adsorbate-free Ru (0001) facet, Cl atom (in C10H10ClHf; bonded to Hf, and to Ru of the surface) of reacted HfCp2Cl2 (split into C10H10ClHf (on Ru) and Cl (on Ru)), coverage 0.99 per nm² by PBEsol ΔSCF on r2SCAN+rVV10 geometries (remark: not checked against measurements; other products may be lower) → core-level Cl 2p3/2 binding-energy shift (relative to Cl bonded to Hf in gaseous HfCp2Cl2, after adding the adsorbate-free surface's work function) -0.07 eV